Calculated properties

Crystal & Space group & Case & measured & Functional & Calculated energy band gap [eV] \\
\hline
L11 CoPt & R$\bar{3}$m, #166 & ferromagnetically ordered & CoPt (P4/mmm): band gap 0 eV (metallic, no gap) & r2SCAN+rVV10 & 0.00 \\